DFT results

At the r2SCAN on r2SCAN+rVV10 geometries level, a surface Ti atom (bonded to 8 Si, and to F of the adsorbate; 0.1 Å above the adsorbate-free surface's top heavy atom; one of 2 alike) beside reacted hexafluorobutadiene (split into C4F3 (on Si and Ti) and 3 × F (on Ti)) on clean C54 TiSi2(001) surface (areal coverage of 0.64 per square nanometer) (remark: the thin slab distorts; the surface is metastable, as it has a lower form; other products may be lower) shows a Ti Bader charge (ground state) of 1.50 e, a net Bader charge of the core-ionized titanium atom, core-hole charge included of 1.09 e and a max–min spread in initial-state Ti 2p3/2 chemical shifts among like atoms of 0.12 eV.

According to r2SCAN on r2SCAN+rVV10 geometries, a surface Ti atom (bonded to 5 N, and to F of the adsorbate; 0.1 Å above the adsorbate-free surface's top heavy atom) beside reacted hexafluoroacetylacetone (enol) (split into C5H2F5O2 (on Ti) and F (on Ti)) on clean TiN(100) (areal coverage of 0.86 per square nanometer) (remark: other products may be lower) has a Ti Bader charge (ground state) of 2.04 e and a net Bader charge of the core-ionized titanium atom, core-hole charge included of 1.68 e.

At the r2SCAN on r2SCAN+rVV10 geometries level, a surface Ti atom (bonded to 5 O, and to Cl of the adsorbate; 1.4 Å below the adsorbate-free surface's top heavy atom; one of 2 alike) beside the adsorbed product of the step MoO2Cl2 → MoO2Cl* + Cl* on clean rutile TiO2(110) (areal coverage of 0.87 per square nanometer) (remark: the product may have lower forms; less sure, as electrons probably drifted into a level that the hole pulls down) shows a net Bader charge of the core-ionized titanium atom, core-hole charge included of 2.08 e.

According to r2SCAN, a Ti atom (bonded to 1 O at 1.89 Å and 5 N at 2.05 to 2.16 Å; bonded to the added O; in the electrode's outer plane) at interstitial O (1.7 Å into the amorphous HfO2 from the electrode's outer plane) in a stack of metal-insulator-metal stack (amorphous HfO2, TiN(001) electrodes) (remark: one small model of the interface; the stack has a lower, rebuilt form; includes a wider rearrangement of the stack; atoms move off their sites) has a Ti Bader charge (ground state) of 1.95 e.